Simulation summary

We ran GLLB-SC on Sn4Te3SeH4I4 [R3m, No. 160] and found that its mean electron mass is 0.58 m_e.
We ran r2SCAN+rVV10 on C3H6MoN2O6 [P2_1/m, No. 11] (at p = 4.5 GPa) (remark: doubtful) and found that its mean electron mass is 9.10 m_e.
We ran r²SCAN on MgGeO3 ilmenite (uniaxially strained by +1% along [0001], zero transverse strain) and found that its mean electron mass is 0.35 m_e.
When Cs2YScSe4 [P-3m1, No. 164] (keeping the Cs2YScS4 lattice) is calculated with r²SCAN, the mean electron mass is 0.49 m_e.
When BiAs7Se12 [Pm, No. 6] is calculated with r2SCAN+D3(BJ), the mean electron mass is 0.30 m_e.
When BaGa2GeO6 [R3, No. 146] (R3 atomic arrangement with 33% mixed pairs) is calculated with WC, the mean electron mass is 0.42 m_e.
When GeSn2Zn3O6 [P4mm, No. 99] (at p = 3 GPa) is calculated with LDA, the mean electron mass is 0.67 m_e.
When C10H12N2Te4 [P-1, No. 2] is calculated with HSE06+D3(BJ) (remark: doubtful), the mean electron mass is 2.25 m_e.